DFT results

Task: estimate the GGA-PBEsol result for V_Ba[0] (site 2 of 2) in Ba₃Hf₂MnO₉ (space group P3̄m1) (simulation box of 30 atoms).
Answer: mean outward NN displacement Δr around the defect 0.026 angstrom and maximum atomic displacement in the host lattice 0.123 angstrom

Q: What does r2SCAN meta-GGA give for V_La[0] in La₂O₆PtZn (space group R3̄) (simulation box of 30 atoms)?
A: The mean outward NN displacement Δr around the defect is 0.133 angstrom and the maximum atomic displacement in the host lattice is 0.196 angstrom.

Q: What does r2SCAN meta-GGA give for a neutral Cr vacancy in WCr2PtN (space group P4/mmm) (40-atom cell)?
A: The mean outward NN displacement Δr around the defect is -0.027 angstrom and the maximum atomic displacement in the host lattice is 0.153 angstrom.

Task: estimate the r2SCAN meta-GGA result for Ga_Sc[0] in Ga₂OSc₆ (space group Fm3̄m) (simulation box of 36 atoms).
Answer: mean outward NN displacement Δr around the defect 0.335 angstrom and maximum atomic displacement in the host lattice 0.335 angstrom